Formula, Space group, System, Theory, Remark, Effective mass of electrons [m0]
YGeNO2, Imma, -, r2SCAN+rVV10, -, 0.70
Ta3NbSn2Se12, P1, -, HSE06 hybrid DFT, -, 1.05
YScGaN3, Imm2, -, r2SCAN meta-GGA, -, 0.39
CTe2, Pbcn, -, SCAN+rVV10, doubtful, 0.71
triclinic Mg2V2O7, -, "+3% biaxial strain in the (001) plane, other dimensions held", HSE06 hybrid DFT, doubtful, 3.51
ZnSnAsP, I212121, +1.2% uniaxial strain along [100], HSE06 hybrid DFT, -, 0.07
Li2SrGeS3Se, Cm, -, DFT (PBEsol), -, 0.41
In4Al3N7, R3m, -, DFT (PBEsol), -, 0.17
MgCN2, R-3m, -, HSE06 hybrid DFT, -, 0.86
Ga5P3As2, C2, -2% biaxial strain in the (010) plane, r2SCAN meta-GGA, doubtful, 0.30
ordered Sr0.5Ca0.5Cu2O2, I-4m2, +4.5% shear strain between [100] and [001], HSE06 hybrid DFT, "doubtful: the cells may differ in a second way, such as a distortion that only some of them made, so their differences needn't come from the stated change", 0.36
Cu2SiSe3, Cc, -, DFT (PBEsol), doubtful: the gap is so narrow that the bands may be inverted, 0.06